* CoH(PF3)4* on CoSi2(111) (Si-terminated) with 8.1 H per nm² pre-adsorbed, surface cell area 1.49 nm²: rev-vdW-DF2 (remark: the layer has a lower arrangement that the search missed) longest Co–P bond in the adsorbed species 2.08 angstrom, longest F–P bond in the adsorbed species 1.58 angstrom, Co–H bond length in the adsorbate 1.51 angstrom